Calculated properties

HfGe2F8 [C2/m] / r2SCAN+rVV10 / mh at 2° to [001]: 2.5 m_e / mh* (∥ b): 2.6 m_e / effective hole mass along a direction tilted 2° from the normal to the b–c plane: 2.8 m_e
Ra₂LaCu₂CoO₇ [Pmmm] / r2SCAN+U / mh* (∥ b): 0.48 m_e / hole effective mass along the a axis: 0.53 m_e